| Crystal | Space group | System | Method | Result |
|---|---|---|---|---|
| ordered Mg0.5Cd0.5Se0.25Te0.75 | Fmm2 | (001)-plane biaxial strain: +0.8% | DFT (PBEsol) | longest Te bond length in the first coordination shell 2.822 Å; relative change in the (001) interplanar spacing -1.151 % |
| ordered Sb2Te1.5Se1.5 | Cm | (001)-plane biaxial strain: -0.75% | DFT-LDA | longest Te bond length in the first coordination shell 3.386 Å; relative change in the (001) interplanar spacing 0.720 % |
| K2PbSiTe4 | C2/m | -0.75% biaxial strain in the (001) plane | DFT (PBE) | longest Te bond length in the first coordination shell 2.828 Å; relative change in the (001) interplanar spacing 0.486 % |
| ordered MoS0.75Te1.25 | Pm | (001)-plane biaxial strain: +3% | PBE+D3(BJ) | longest Te bond length in the first coordination shell 2.799 Å; relative change in the (001) interplanar spacing -2.882 % |
| ordered Mo0.25W0.75Te2 | Imm2 | [001] axis strained uniaxially by -1.5% | rev-vdW-DF2 | longest Te bond length in the first coordination shell 2.737 Å; average strain perpendicular to the loading direction 0.298 % |